First-principles data

Task: estimate the PBEsol result for N_O in the W(110)/a-HfO2/W(110) stack (mixed Hf/W site (1 Hf, 3 W), 1.1 Å from the electrode's outermost plane at interface 1, 8.8×10¹³ cm⁻²) (remark: one site in one model; only its sign was checked against measurements).
Answer: electron Schottky barrier shift (positive if the effective work function rises) 0.07 eV

Q: What does LAK give for Al on Hf's site in a stack of monoclinic HfO2(001) between Ti3AlC(001) electrodes (2.8 Å from the electrode's outer plane at interface 1, at a site bonded to 6 O, 7.5×10¹³ per cm²) (remark: one site in one model; only its sign was checked against measurements)?
A: The electron Schottky barrier shift (positive if the effective work function rises) is 0.20 eV.

Task: estimate the r2SCAN result for N_O in the Mo(110)/a-Al2O3/Mo(110) stack (mixed Al/Mo site (1 Al, 3 Mo), 1.1 Å from the electrode's outermost plane at interface 1, 8.9×10¹³ cm⁻²) (remark: one site in one model; only its sign was checked against measurements).
Answer: electron Schottky barrier shift (positive if the effective work function rises) 0.00 eV

Q: What does r2SCAN give for Hf-site Y in the TiN(111)/o-phase Hf0.5Zr0.5O2/TiN(111) capacitor enriched in O by 5.6 atoms/nm² (2.9 Å from the electrode surface plane at interface 1, coordinated by 7 O, 6.3×10¹³ cm⁻²) (remark: one site in one model; the oxide holds a little charge at the Fermi level; only its sign was checked against measurements)?
A: The electron Schottky barrier shift (positive if the effective work function rises) is 0.11 eV.